Computed values

| compound | functional | remark | result |
|---|---|---|---|
| CuAl(001) [C2/m]/cadmium sulfide (110) [F-43m] | r2SCAN+rVV10 | - | shortest interatomic distance across the interface 2.28 Å; interfacial dipole -0.19 eV |
| TaNi₂(001) [I4/mmm]/germanium dioxide (100) [P4₂/mnm] | r2SCAN+rVV10 | this method failed a lab check: work of separation | work of separation 1.52 J/m² |
| P63/mcm Zr5Si3(10-10) on F-43m CdTe(110) | r2SCAN+rVV10 with HSE06 band edges | this method failed a lab check: a barrier's change between two metals on one substrate | n-type Schottky barrier height 0.15 eV; p-type Schottky barrier height 1.14 eV |
| germanium telluride (110) [Fm-3m]/Ba₃W₂O₉(01-12) [R-3c] interface | r2SCAN+rVV10 with HSE06 band edges | - | valence-band offset (film minus the substrate) 3.63 eV; conduction-band offset (film minus the substrate) -1.01 eV |